Calculated properties

orthorhombic NbW2MoSe8 (niobium tungsten molybdenum selenide) [No. 25] by GFN1-xTB (tight binding) (remark: without LO-TO splitting) -> maximum zone-center phonon frequency (no LO-TO splitting) 301 cm^-1